With DFT-PBE, we obtain for CuFeSe2 (P-42m) a largest atomic moment of 2.74 μB, a magnetisation of 0.00 T and a lead of parallel spins over the best other order of -334 meV per magnetic atom.
Calculations on SrCrTeO$_6$ (C2) with r2SCAN+U+rVV10 yield a largest atomic moment of 1.68 μB, a magnetisation of 0.00 T and a lead of parallel spins over the best other order of -2 meV per magnetic atom.
Calculations on rocksalt InN with DFT (r2SCAN) yield a formation energy of 0.1 eV/atom. As measured, InN (wurtzite, P63mc) has a formation enthalpy of -21 kJ/mol, or -0.109 eV/atom (298 K).
With DFT (r2SCAN), we obtain for SrCaTb3Si3 (P-31m) a formation energy of -0.6 eV/atom.